{"formula": "Hf2Mo2CN", "sg": "Cmmm", "case": "(100) surface, 7.0 Å film", "xc": "DFT-PBE", "remark": "doubtful: it includes the strain energy of another functional's geometry", "E_surf [J m-2]": 2.16}
{"formula": "BaPtSb", "sg": "P-6m2", "case": "neutral Sb vacancy, 24-atom cell, from the pure elements", "xc": "DFT-PBE", "formation enthalpy [eV]": 2.63}